Simulation summary

Mn4Co5Al in P4/mmm, tetragonal by r2SCAN => epitaxial strain on GaAs(001) (best simple symmetry-preserving lattice match) 0.8 %